Calculated properties

compound, space group, method, hole effective mass mh* normal to the (001) plane [m_0], hole effective mass along the b axis [m_0], mh* along a [m_0]
DyPm2Li3Te6, "C2/m, no. 12", r2SCAN+rVV10, 0.24, 1.4, 1.4